Rb2KAsF6 [Fm-3m] was studied in DFT-HSE06, where its calculated E_gap equals 5.91 eV.

Within DFT-HSE06, MoBrCl3 [C2/m] is found to have a calculated E_gap of 0.81 eV.

Within DFT-HSE06, CdZnGe₂As₄ [I4̄, No. 82] is found to have a calculated E_gap of 0.68 eV.

Sn3SbTe2 [Pnma] was studied in DFT-HSE06, where its calculated E_gap equals 0.00 eV.